TaNbS4 in P-6m2 was studied in r²SCAN+rVV10, where its volume equals 19 Å³/atom. Within a fit to the RPA's screening (on r²SCAN's bands), Na3PS4 in Pmn21 is found to have an inverse range of the screening of 1.15 Å⁻¹. tetragonal KI3O8 in P-42_1m, No. 113 was studied in DD-r²SCANH with spin-orbit coupling, where its excess of the least direct gap over the band gap by DD-r2SCANH equals 0.20 eV. Measurements on Cs3Sb (Fm-3m) find a band gap of 1.6 eV (DO3). Within DD-r²SCANH with spin-orbit coupling, cubic Cs3Sb is found to have a calculated band gap of 1.9 eV. Within r²SCAN+rVV10, triclinic Sn2(PO4)(OH) in P1, No. 1 is found to have a net moment of 0.0 μB/atom. Within r²SCAN+rVV10, orthorhombic Sr2CaAg2O5 in Immm, No. 71 is found to have a least plasma energy over polarisations of 0.55 eV, a share of sunlight that a flat surface absorbs of 66 %, a plasmonic quality −ε1/ε2 at 633 nm of 0.00 and a reflectance at 633 nm of 18 %. Within PET-MAD, anharmonic (SCPH), static frequency at 300 K, on a structure that the potential relaxed and DFT didn't, hexagonal ScGa3O3N2 in P6_3/mmc, No. 194 (temperature: 300) is found to have a static frequency of the lowest optical mode at Γ at 300 K by SCPH in a learned potential of 53 cm⁻¹. Within r²SCAN+rVV10, orthorhombic perovskite RbNbO3 is found to have an energy of formation of -2.8 eV/atom. Within anisotropic Eliashberg theory in PBEsol, trigonal ZrNb3C4 in P-3m1, No. 164 is found to have a superconducting temperature by anisotropic Eliashberg theory of 15.9 K. monoclinic NbO2(ClO2) in C2, No. 5 was studied in r²SCAN+rVV10, where its energy of formation equals -1.5 eV/atom. tetragonal BaY2PdO5 in P4/mbm, No. 127 was studied in r2SCAN, where its share of the lattice thermal conductivity that is tunnelling between modes at 300 K by the Boltzmann equation in r2SCAN equals 16 %, its ratio of the lattice thermal conductivity in r2SCAN at 300 K in the best direction to that in the worst equals 1.3, its lattice thermal conductivity in r2SCAN at 300 K in the worst direction equals 2.88 W/(m K), its mean width of the phonons, as a share of their frequency, in r2SCAN at 300 K equals 3.2 %, its lattice thermal conductivity in its best direction at 300 K by the Boltzmann equation in r2SCAN equals 3.87 W/(m K) and its free path beyond which half of the heat is carried at 300 K by the Boltzmann equation in r2SCAN equals 9.1 nm. hexagonal TiPtGa in P6_3/mmc, No. 194 was studied in r²SCAN+rVV10, where its field gradient Vzz at Ga equals 9.43 10²¹ V/m², its asymmetry η of the gradient at Ga equals 0.00, its quadrupole resonance frequency of ⁶⁹Ga equals 19.49 MHz and its quadrupole coupling of ⁶⁹Ga equals 38.98 MHz. tetragonal PbBi2OS3 in P4/nmm, No. 129 was studied in r²SCAN+rVV10, where its hole mass in the heaviest direction equals 34.1 mₑ, its holes' distance to the next band at their edge equals 0.20 eV, its electrons' least distance to the next band, among the states near their edge equals 0.00 eV and its holes' least distance to the next band, among the states near their edge equals 0.00 eV. orthorhombic KTbCr2O8 in P2_12_12_1, No. 19 was studied in r2SCAN, where its static permittivity equals 10. trigonal K2ThSb2 in P-3m1, No. 164 was studied in r²SCAN+rVV10, where its lowest optical vibration at Γ equals 84 cm⁻¹, its highest vibration at Γ, with the longitudinal shift equals 163 cm⁻¹ and its mean frequency of the polar vibrations equals 97 cm⁻¹. Within phonons alone in r²SCAN, at 300 K, Ir3Be2Si in P-3m1 is found to have a mean free path of electrons at 300 K in r2SCAN of 54.9 nm.